Computed values

We ran r²SCAN on an O atom (bonded to 2 In and 2 Ga; 3.67 Å from the defect) at interstitial H (charge -1; as a hydroxyl; nearest metals In at 2.6 Å, In at 2.7 Å, Ga at 2.9 Å, Ga at 3.0 Å and Ga at 3.2 Å) in amorphous In-Ga oxide (In:Ga = 1:2) (remark: not checked against measurements; a learned potential made the glass; metals trap two of the electrons, and in HSE06 such forms are almost never as stable as charge +1; includes a lasting rearrangement of the glass; without the cell's charged background, about 0.2 eV higher per unit of positive charge; with the core hole its sign may differ) and found that its initial-state O 1s binding-energy shift (relative to its element's mean in the defect-free film) is -0.03 eV and its initial-state O 1s binding-energy shift (relative to the same atom without the defect) is 0.13 eV.

We ran ωB97M-V/SMD//B3LYP-D4 on the third transition state of the Si-Ge cleavage reaction in the aqueous etching of SiGe by HF (modeled with the Si(GeH<sub>3</sub>)<sub>2</sub>(OH)-GeH<sub>3</sub> cluster) (3 further explicit waters, etchant at 1 mol/L, associative path; at this point: 2 H transfers) and found that its intrinsic atomic orbital charge on the central Si is 1.18 e and its intrinsic atomic orbital charge on the leaving Ge is -0.13 e.

When the gas-phase reaction HfCp2Cl2 → HfCp2Cl + Cl is calculated with a collision-limit estimate on PBE0-D3(BJ) with Lindemann falloff (remark: not checked against measurements), the log10 of an upper bound on the rate constant in s⁻¹ (300 °C, in 100 Pa of N2) is -23.4.

We ran rev-vdW-DF2 on the reaction cyclo[CCHCHCHCH]* → cyclo[CCCHCHCH]* + H* on Al-terminated γ-TiAl(110) (remark: not checked against measurements) and found that its reaction energy (each species adsorbed separately) is -1.07 eV.

When the reaction O-H* + PH3 → O-PH2* + H2 on amorphous SiO<sub>2</sub> with 4.1×10¹⁴ OH/cm² (1.45 nm² supercell) is calculated with HSE06-D3(BJ)//r²SCAN+rVV10 (remark: not checked against measurements; one patch of a glass that a learned potential made; the slab has a lower form), the reaction energy (from the separated reactants to the adsorbed products) is 0.03 eV, the reaction energy (from the separated reactants to the separated products) is 0.10 eV and the desorption energy of the gaseous product is 0.07 eV.

We ran r²SCAN-D4//ωB97X-D3(BJ) on the gas-phase dissociative electron attachment e⁻ + TaCl2Br3 → TaClBr3 + Cl⁻ (remark: not checked against measurements) and found that its thermochemical threshold energy at 0 K is 0.12 eV.

When the reaction aniline → NHPh* + H* (by N-H scission) on amorphous InGaZnO4 with 6.9 OH per nm² (1.16 nm² cell, gas at 10 Pa) is calculated with transition-state theory on r²SCAN+rVV10 (remark: this method missed its lab check on sticking probabilities; one patch of a glass that a learned potential made; the slab has a lower form; with estimated vibrations), the Arrhenius activation energy of the reaction from the adsorbed state (250 °C) is 0.54 eV, the log10 of the prefactor of the reaction from the adsorbed state in s⁻¹ (250 °C) is 13.3, the log10 of the rate constant of the reaction from the adsorbed state in s⁻¹ (250 °C) is 8.2, the log10 of the reverse rate constant in s⁻¹ (250 °C) is 7.2 and the log10 of the forward rate per site in s⁻¹, ignoring the reverse reaction (250 °C) is 4.3.

We ran r²SCAN on an O atom (bonded to 2 In and 1 Ga; 2.83 Å from the defect) at an O vacancy holding two H (charge +2; as one H on metal and a hydroxyl; the missing O was bonded to 1 In and 3 Zn; nearest metals Zn at 1.7 Å, Zn at 2.2 Å, Zn at 2.2 Å, In at 2.5 Å and Zn at 3.0 Å) in amorphous phase of In-Ga-Zn-O with 2:1:3 cation stoichiometry (remark: not checked against measurements; a learned potential made the glass; without the cell's charged background, about 0.2 eV higher per unit of positive charge; with the core hole its sign may differ) and found that its initial-state O 1s binding-energy shift (relative to its element's mean in the defect-free film) is 0.19 eV and its initial-state O 1s binding-energy shift (relative to the same atom without the defect) is 0.13 eV.

When the reaction Ru(EtCp)(dmpd)* → Ru(EtCp)* + dmpd* on Ru(0001) precovered with 1.3 dmpd per nm² (1.59 nm² cell, dmpd: 2,4-dimethylpentadienyl) is calculated with optB88-vdW//rev-vdW-DF2 (remark: the same calculation in rev-vdW-DF2 missed its lab check on clean surfaces' barriers; only an estimate, as no saddle converged; it binds differently on the clean surface; the clean surface's value is doubtful), the energy of the transition state less that on the clean surface, both relative to the gas is 0.52 eV.

When AlCl3 adsorbed on a-Si<sub>3</sub>N<sub>4</sub> with 4.3 NH<sub>2</sub>/nm² and 4.3 NH/nm² (1.16 nm² supercell) is calculated with rev-vdW-DF2//r²SCAN+rVV10 (remark: not checked against measurements; one patch of a glass that a learned potential made; the slab has a lower form), the molecular adsorption energy (negative if bound) is -2.34 eV.

We ran ωB97M-V//ωB97X-D3(BJ) on loss of Br⁻ from gaseous RhBr(CO)<sub>2</sub>⁻ to give Rh(CO)<sub>2</sub> (remark: not checked against measurements) and found that its dissociation energy at 0 K is 2.12 eV.

When H interstitial defect in amorphous In<sub>2</sub>O<sub>3</sub> is calculated with HSE06 (relaxed in HSE06) (remark: a learned potential made the glass; not checked against measurements), the standard deviation over sites of the lowest single-hop barrier (charge +1, the proton moves to another O) is 0.20 eV.

We ran HSE06 on N incorporated on the O sublattice in rutile GeO<sub>2</sub> (P4<sub>2</sub>/mnm) (charge 0, spin 1/2, about C2v symmetry, nucleus: N with 3 Ge at 1.91 to 1.93 Å, part of the defect and with the most spin) and found that its principal ¹⁴N hyperfine value (smallest in size) is -7.84 MHz, its principal ¹⁴N hyperfine value (middle in size) is -8.35 MHz, its principal ¹⁴N hyperfine value (largest in size) is 119 MHz and its core-polarization part of the isotropic ¹⁴N hyperfine coupling is -43.3 MHz.

We ran PBE0-D3(BJ)/SMD//B3LYP-D4 on the aqueous reaction Si(OH)(CH3)(OSiH3)2 + H2O → CH4 + Si(OH)2(OSiH3)2 (undissociated molecules at 1 mol/L in pure water, no explicit solvent) (remark: checked against only a few measurements) and found that its Gibbs energy of reaction at 25 °C is -90.3 kJ/mol.

We ran r²SCAN on gadolinium-doped Hf<sub>0.5</sub>Zr<sub>0.5</sub>O<sub>2</sub> in the polar Pca2_1 phase, Gd on 6.25% of cation sites with compensating V_O on 1.56% of O sites ((111) film with ε<sub>xx</sub> = ε<sub>yy</sub> = +2% in the film plane, one Hf<sub>15</sub>Zr<sub>15</sub>Gd<sub>2</sub>O<sub>63</sub> SQS supercell, homogeneous reversal via space group Pbcm, O atoms traversing the cation planes) (remark: the same calculation in r2SCAN+rVV10 missed its lab check; real films switch at far lower fields) and found that its intrinsic coercive field from the path's steepest slope (forward) is 18.7 MV/cm and its intrinsic coercive field from the path's steepest slope (backward) is 17.5 MV/cm.

When an added Na atom in a-CaMgSi<sub>2</sub>O<sub>6</sub> (q = +1, mean over supercells) is calculated with r²SCAN+rVV10 on r²SCAN geometries (remark: not checked against measurements; a learned potential made the glass), the barrier to migrate 10 Å from its lowest site is 1.87 eV.